First-principles data

Calculations on V_N near the interfaces of SiO$_2$ on polar-terminated GaN (depth 5.9 Å in GaN, interface 2 = N-polar (000-1) GaN meeting SiO$_2$, 4 Ga nearest neighbours) with HSE06 (remark: one site in one model; this method missed its lab check) yield a thermodynamic charge-state transition energy (+1/0) from the valence band top of GaN of 2.96 eV, an E$_C$ − E$_t$ (+1/0, GaN) of 0.25 eV, an E(+1/0) − E$_V$, with E$_V$ of amorphous SiO$_2$ of 4.03 eV, a trap depth below the conduction band of amorphous SiO$_2$, +1/0 transition of 3.44 eV, a thermodynamic charge-state transition energy (0/-1) from the valence band top of GaN of 3.02 eV and an E$_C$ − E$_t$ (0/-1, GaN) of 0.19 eV.

With HISS, we obtain for O-vacancy defect near the interface between Al$_2$SiO$_5$ and GaN(0001) (1.1 Å into amorphous Al$_2$SiO$_5$ from interface 2 (N face, (000-1), of GaN)) (remark: one site in one model; a lower structure may be missing; the same calculation in HSE06 missed its lab check) a thermodynamic charge-state transition energy (+2/0) from the valence band top of GaN of 2.85 eV.

Calculations on an N vacancy near the interface of pseudomorphic Al0.5Ga0.5N on GaN(0001) (6.0 Å into the Al0.5Ga0.5N from interface 1, the Ga face, (0001), of GaN against Al0.5Ga0.5N, at a site bonded to 2 Al + 2 Ga) with HISS (remark: one site in one model; the same calculation in HSE06 missed its lab check) yield a thermodynamic charge-state transition energy (+3/+1) from the valence band top of GaN of 1.14 eV and a thermodynamic charge-state transition energy (+1/0) from the valence band top of GaN of 3.88 eV.

Calculations on N-vacancy defect near the interface between Al$_2$O$_3$ and GaN(0001) (0.9 Å into the GaN from its (000-1) nitrogen-face interface with Al$_2$O$_3$ (interface 2)) with HSE06 (remark: one site in one model; one charge is only metastable; this method missed its lab check) yield a thermodynamic charge-state transition energy (0/-1) from the valence band top of GaN of 3.86 eV.

With r2SCAN, we obtain for a silicon dangling bond back-bonded to three N atoms with an S atom added, near the interface of Si$_3$N$_4$ on the polar faces of GaN (1.0 Å into amorphous Si$_3$N$_4$ from interface 2 (N face, (000-1), of GaN)) (remark: one site in one model; a lower structure may be missing; the passivant also bonds to other atoms; its rebonding leaves an atom further out short of a bond; involves a charge at which the stack's own anions bond to each other; the same calculation in HSE06 missed its lab check) a thermodynamic charge-state transition energy (+1/-1) from the valence band top of GaN of 1.43 eV.

With TASK, we obtain for O-vacancy defect near the interface between HfO$_2$ and GaN(0001) (3.3 Å into amorphous HfO$_2$ from interface 1 (Ga face, (0001), of GaN), site bonded to 4 Hf) (remark: one site in one model; one charge is only metastable; the glass itself may hold the carrier; not converged with the cell's size; the same calculation in HSE06 missed its lab check) a thermodynamic charge-state transition energy (0/-1) from the valence band top of GaN of 3.77 eV.

With TASK, we obtain for gallium vacancy near the heterointerface of pseudomorphic Al$_{0.25}$Ga$_{0.75}$N grown on GaN(0001) (interface 2: N-polar GaN(000-1) against Al$_{0.25}$Ga$_{0.75}$N, site 1.6 Å into GaN with 4 N neighbours) (remark: one site in one model; the defect moves or rebonds away from this site; the same calculation in HSE06 missed its lab check) a thermodynamic charge-state transition energy (+3/0) from the valence band top of GaN of 0.13 eV.